Computed values

Task: estimate the DFT (PBEsol) result for Ti at the Σ5 symmetric tilt GB in bcc Mo with boundary plane (210) and tilt axis [001] (1.13 solute atoms/nm²) (remark: the same calculation in r2SCAN missed its lab check; the solute's site lies off the boundary plane).
Answer: solute segregation energy from its most stable site in bulk Mo to the most favourable segregation site (negative for exothermic segregation) 0.06 eV